Computed values

r2SCAN meta-GGA gives Li8Ga [I4/mmm] a formation energy of -0.1 eV/atom.
LAK gives trigonal O6RaSb2 [P-31m] a formation energy of -2.2 eV/atom.
r2SCAN meta-GGA gives orthorhombic As4BIn4P [Imm2] a formation energy of -0.2 eV/atom.
DFT-LDA predicts that trigonal HfSe6TaTi [P3m1] has a formation energy of -1.1 eV/atom.